DFT results

surface reaction Ni(C2H4)Cl_ads → NiCl_ads + C2H4_ads on NiAl(100), Al termination
functional: rev-vdW-DF2
breaking Ni-C bond distance at the TS: 3.69 angstrom
imaginary frequency of the transition state (magnitude, rigid slab): 70 1/cm
q_ads(TS), net Bader charge: -3.46 e
ΔZPE‡ (forward): -0.03 eV